{"compound": "amorphous InGaZnO4 (cooled at 270 K/ps)", "system": "O atom (bonded to 1 In and 2 Ga; 3.91 Å from the defect) at interstitial H (charge +1; as a hydroxyl; nearest metals Ga at 2.5 Å, In at 2.7 Å, Zn at 3.0 Å, In at 3.2 Å and Ga at 3.6 Å)", "method": "DFT-r2SCAN", "remark": "such values missed their lab check; a learned potential made the glass", "NQCC C_Q for ¹⁷O [MHz]": 4.89, "η (EFG)": 0.54}